Y-Hg compound YHg (No. 221) by DFT-r2SCAN -> mean Bader basin volume (Y) 17.1 Å³, mean Bader basin volume (Hg) 33.7 Å³
Mg-In-Al compound Mg6In2Al (No. 15) by DFT-r2SCAN -> mean Bader basin volume (Mg) 9.5 Å³, mean Bader basin volume (In) 46.9 Å³, mean Bader basin volume (Al) 47.9 Å³
B2CPt2Sr (No. 139) by DFT-r2SCAN -> mean Bader basin volume (Sr) 15.8 Å³, mean Bader basin volume (Pt) 19.1 Å³, mean Bader basin volume (B) 5.2 Å³, mean Bader basin volume (C) 16.4 Å³
δ-H2Zr by DFT-r2SCAN -> mean Bader basin volume (Zr) 14.2 Å³, mean Bader basin volume (H) 6.7 Å³
francium indium arsenide (Fr3InAs2) (No. 72) by r2SCAN+rVV10 -> mean Bader basin volume (Fr) 45.8 Å³, mean Bader basin volume (In) 22.7 Å³, mean Bader basin volume (As) 43.3 Å³
Ca-Y-Zn compound Ca2YZn6 (No. 191) by DFT-r2SCAN -> mean Bader basin volume (Ca) 14.2 Å³, mean Bader basin volume (Y) 17.2 Å³, mean Bader basin volume (Zn) 23.7 Å³
magnesium nickel iridium boride (Mg3Ni2Ir3B) (No. 189) by DFT-r2SCAN -> mean Bader basin volume (Mg) 4.9 Å³, mean Bader basin volume (Ni) 16.0 Å³, mean Bader basin volume (Ir) 21.2 Å³, mean Bader basin volume (B) 6.7 Å³
Ni4O12P3 (No. 122) by r2SCAN+U -> mean Bader basin volume (Ni) 8.5 Å³, mean Bader basin volume (P) 2.8 Å³, mean Bader basin volume (O) 12.6 Å³